Calculated properties

HSE gives a S_{N} center in barium nitride hydride (Ba₂NH) (space group P3̄m1, no. 164) (1 in 9) a calculated largest energy gap near the Fermi level of 2.355 eV and a calculated HOMO-LUMO energy gap ΔE_HL of 0.000 eV.

r²SCAN predicts that a neutral V_{Lu} center in LuSi₂NbO₈ (space group I4̄, no. 82) (60-atom cell) has a calculated largest energy gap near the Fermi level of 2.660 eV and a calculated HOMO-LUMO energy gap ΔE_HL of 0.104 eV.